First-principles data

r2SCAN+U predicts that MoZnCsF₆ (Imma) has an electron effective mass along the b axis of 0.48 m₀, an electron effective mass along a of 0.65 m₀ and an effective mass of electrons along the crystallographic c axis of 0.67 m₀.
r2SCAN predicts that Sc₈Ge₃Te₄Se (R3̄m) has a 5s orbital population per Te atom (occupied states) of 1.7, an occupied Te 5s band center relative to the Fermi level of -12.33 eV, a 5p orbital population per Te atom (occupied states) of 4.7, an occupied Te 5p band center relative to the Fermi level of -3.94 eV, a 4p orbital population per Se atom (occupied states) of 4.8 and an occupied Se 4p band center relative to the Fermi level of -4.90 eV.
r2SCAN predicts that Zn₂Cu₂La₃Si₄ (Immm) has a D(EF) of 0.39 per eV per atom.
r2SCAN+rVV10 gives TiZrTe₄ (P2/m) a ⟨q_Bader⟩(Zr) of 1.73 e, a ⟨q_Bader⟩(Ti) of 1.50 e and a ⟨q_Bader⟩(Te) of -0.81 e.
r2SCAN predicts that Zn₄Ir₂Ca (I4/mmm) has a 5d orbital population per Ir atom (occupied states) of 8.5, an occupied Ir 5d band center relative to the Fermi level of -2.62 eV, a 3d orbital population per Zn atom (occupied states) of 10 and an occupied Zn 3d band center relative to the Fermi level of -7.52 eV.
r2SCAN+U gives (VO)₃(AsO₄)₂·2H₂O (P1̄) a magnetisation μ0M of 0.15 T.
r2SCAN predicts that Zn₂PdY₂ (C2/m) has an ε2^inter(0.5 eV) of 94, an ε2^inter(0.75 eV) of 64, an ε2^inter(1 eV) of 44, an ε2^inter(1.25 eV) of 35, an ε2^inter(1.5 eV) of 23 and an ε2^inter(2 eV) of 12.
r2SCAN gives PdNi₂Co (P4/mmm) an electric field gradient Vzz at Co of 3.15 ×10²¹ V/m², a Co quadrupolar asymmetry parameter ηQ of 0.00, a Co quadrupolar coupling constant CQ (absolute value) of 32.0 MHz, a highest nuclear quadrupole resonance frequency of cobalt of 6.85 MHz, an electric field gradient Vzz at Ni of -0.75 ×10²¹ V/m² and a Ni quadrupolar asymmetry parameter ηQ of 0.00.
r2SCAN gives ZrNb4 (C2/m) (remark: metallic, and in good metals electrons carry most of the heat) a B/G ratio of 9.68, a longitudinal acoustic velocity of 4.55 km s⁻¹, a vt of 1.37 km s⁻¹, an average sound velocity of 1.56 km s⁻¹, a Debye temperature TD of 175 K and a glass limit of κ_lat of 0.57 W/(m K).
r2SCAN predicts that Re₃Ba₅O₁₅F (P6₃cm) has a hydrostatic pressure coefficient of the energy gap of 12.4 meV/GPa, a calculated hydrostatic deformation potential of the gap (dE_g/dlnV) of -0.76 eV, a calculated volume deformation potential of the minimum direct band gap of -0.76 eV and a bulk modulus −V(∂P/∂V) of 61.1 GPa.
r2SCAN predicts that AgCa₃Ge₃ (C2/m) has a mean interband ε″ (800–2500 nm) of 9.7.
r2SCAN predicts that Sn₄Zn₃ScSr₂ (P4̄m2) has a D(EF) of 0.36 per eV per atom.